First-principles data

| Formula | Symmetry | Method | Remark | Highest-frequency Γ mode without LO–TO splitting [cm^-1] |
|---|---|---|---|---|
| InGeP | P3m1 | PET-OMat-S (machine-learned potential) | without LO-TO splitting | 343 |